## gas-phase reaction PdCp(allyl) + HF → Pd(allyl)F + CpH
CCSD(T)//PBE0-D3(BJ) results
remark: not checked against measurements
ΔrH(298 K): 117.6 kJ mol⁻¹

## gas-phase reaction Mo((CH3)3CN)2Cl2 → Mo((CH3)3CN)Cl2 + (CH3)3CN
PBE0-D3(BJ) results
remark: not checked against measurements; a species has a lower, rearranged form
heat of reaction, ΔH, at 298 K: 417.0 kJ mol⁻¹
reaction entropy change, ΔSr, at 298 K and 1 bar: 224 J/(mol K)

## the gas-phase reaction Te(iPr)2 + HF → Te(iPr)F + C3H8
r2SCAN-D4//PBE0-D3(BJ) results
remark: not checked against measurements
ΔrH(298 K): 1.9 kJ mol⁻¹

## gas-phase oxidative addition RhCp(CO) + SiH2Cl2 → Rh(SiH2Cl)CpCl(CO)
PBE0-D3(BJ)//ωB97X-D3(BJ) results
remark: the same calculation in ωB97M-V missed its lab check on transition metals' reaction enthalpies
reaction enthalpy ΔHr (298 K): -152.9 kJ mol⁻¹

## gas-phase reaction MgMe2 + NH3 → MgMe(NH2) + CH4
ωB97M-V//PBE0-D3(BJ) results
remark: not checked against measurements
ΔrH(298 K): -74.4 kJ mol⁻¹
reaction Gibbs energy, ΔrG, at T = 298 K and p = 1 bar: -73 kJ mol⁻¹
reaction Gibbs energy, ΔrG, at T = 500 K and p = 1 bar: -73 kJ mol⁻¹
reaction Gibbs energy, ΔrG, at T = 700 K and p = 1 bar: -72 kJ mol⁻¹

## gas-phase reaction Al(C2H5)2Br → Al(C2H5)2 + Br
optB88-vdW//PBE0-D3(BJ) results
remark: not checked against measurements
heat of reaction, ΔH, at 298 K: 425.1 kJ mol⁻¹

## gas-phase reaction Al(N(CH3)2)2F → Al(N(CH3)2)F + N(CH3)2
RPBE//PBE0-D3(BJ) results
remark: not checked against measurements
heat of reaction, ΔH, at 298 K: 313.8 kJ mol⁻¹

## gas-phase reaction SiCl3OH → SiCl3O + H
rev-vdW-DF2//PBE0-D3(BJ) results
remark: not checked against measurements
heat of reaction, ΔH, at 298 K: 499.9 kJ mol⁻¹

## gas-phase reaction Hf(CH3O)(MeCp)2(CH3) + Si(NH2)4 → Hf(NHSi(NH2)3)(CH3O)(MeCp)(CH3) + MeCpH, second reactant: a molecular model of an amino group; surface modeled: silicon nitride; MeCpH: 1-methylcyclopentadiene
PW6B95-D3(BJ)//ωB97X-D3(BJ) results
remark: not checked against measurements; the new group bends back onto the metal, which a surface may not allow
reaction enthalpy ΔHr (298 K): 39.8 kJ mol⁻¹

## the gas-phase reaction cyclo[CHCHCHCHCHCHCHCH] → cyclo[CCHCHCHCHCHCHCH] + H
RPBE//PBE0-D3(BJ) results
heat of reaction, ΔH, at 298 K: 356.2 kJ mol⁻¹

## the gas-phase reaction Sc(Me-amd)3 → Sc(CH3NC(CH2)NCH3)(Me-amd) + HMe-amd, HMe-amd: N,N'-dimethylacetamidine, Me-amd: N,N'-dimethylacetamidinate
ωB97M-V//PBE0-D3(BJ) results
remark: not checked against measurements
heat of reaction, ΔH, at 298 K: 272.9 kJ mol⁻¹

## gas-phase reaction Ni(CH2CHCH2)Cp → NiHCp + CH2CCH2
r2SCAN+rVV10//PBE0-D3(BJ) results
remark: not checked against measurements
heat of reaction, ΔH, at 298 K: 296.6 kJ mol⁻¹

## oxidative addition reaction PtCl2(CO)2 + SiH4 → PtH(SiH3)Cl2(CO)2 in the gas phase
ωB97M-V//ωB97X-D3(BJ) results
remark: this method missed its lab check on transition metals' reaction enthalpies
reaction enthalpy ΔHr (298 K): 19.1 kJ mol⁻¹
reaction free energy ΔG at 100 °C and 1 bar: 66.2 kJ mol⁻¹
reaction free energy ΔG at 200 °C and 1 bar: 79.3 kJ mol⁻¹
reaction free energy ΔG at 300 °C and 1 bar: 92.3 kJ mol⁻¹
reaction free energy ΔG at 400 °C and 1 bar: 105.2 kJ mol⁻¹

## gas-phase reaction CH3C(CH3)NC(CH3)O → CH3C(CH3)NH + CH2CO
optB88-vdW//PBE0-D3(BJ) results
remark: not checked against measurements
heat of reaction, ΔH, at 298 K: 117.7 kJ mol⁻¹

## gas-phase reaction MoO2Br2 + HCOOH → MoO2(HCOO)Br + HBr
PW6B95-D3(BJ)//ωB97X-D3(BJ) results
remark: the same calculation in ωB97M-V missed its lab check on transition metals' reaction enthalpies
reaction enthalpy ΔHr (298 K): 33.1 kJ mol⁻¹

## gas-phase reaction Al(CH3O)Cl2 → Al(HCHO)Cl2 + H
PBE0-D3(BJ) results
remark: not checked against measurements
heat of reaction, ΔH, at 298 K: 384.9 kJ mol⁻¹
reaction entropy change, ΔSr, at 298 K and 1 bar: 132 J/(mol K)

## the gas-phase reaction CH3C(CH3)NCCH → CH3C(CH2)NCCH + H
r2SCAN-D4//PBE0-D3(BJ) results
heat of reaction, ΔH, at 298 K: 332.5 kJ mol⁻¹

## gas-phase reaction Mo(NEtMe)4 → MoH(NEtMe)3 + MeN=CHMe
PBE0-D3(BJ) results
remark: not checked against measurements; a ground state's spin is unsure
ΔrH(298 K): 154.6 kJ mol⁻¹
ΔS(298 K, 1 bar) for the reaction: 215 J/(mol K)

## homogeneous gas reaction in which GeCl4 and Al(CH3)3 swap ligands to yield GeCl3CH3 and Al(CH3)2Cl
r2SCAN-D4//ωB97X-D3(BJ) results
remark: not checked against measurements
reaction enthalpy ΔHr (298 K): -123.9 kJ mol⁻¹

## gas-phase reaction CH2CHNCH2 → CH2NH + C2H2
rev-vdW-DF2//PBE0-D3(BJ) results
remark: not checked against measurements
heat of reaction, ΔH, at 298 K: 172.3 kJ mol⁻¹

## gas-phase reaction HfCl4 + HCOOH → Hf(HCOO)Cl3 + HCl
r2SCAN-D4//ωB97X-D3(BJ) results
remark: the same calculation in ωB97M-V missed its lab check on transition metals' reaction enthalpies
reaction enthalpy ΔHr (298 K): -2.6 kJ mol⁻¹

## the gas-phase reaction Ru(cymene)(tmm) → Ru(cymene) + tmm, cymene: p-cymene, tmm: trimethylenemethane
ωB97M(2)//PBE0-D3(BJ) results
remark: not checked against measurements; far from the other functionals; a species has a lower, rearranged form
heat of reaction, ΔH, at 298 K: 560.3 kJ mol⁻¹

## the gas-phase ligand exchange Nb(CH3)3Cl2 + Si2H6 → NbH(CH3)2Cl2 + CH3SiH2SiH3
r2SCAN-D4//ωB97X-D3(BJ) results
remark: not checked against measurements
reaction enthalpy ΔHr (298 K): -5.8 kJ mol⁻¹

## gas-phase reaction P(OEt)3 → PH(OEt)2 + MeCHO
ωB97M-V//PBE0-D3(BJ) results
remark: not checked against measurements
ΔrH(298 K): 136.9 kJ mol⁻¹
reaction Gibbs energy, ΔrG, at T = 298 K and p = 1 bar: 83 kJ mol⁻¹
reaction Gibbs energy, ΔrG, at T = 500 K and p = 1 bar: 44 kJ mol⁻¹
reaction Gibbs energy, ΔrG, at T = 700 K and p = 1 bar: 6 kJ mol⁻¹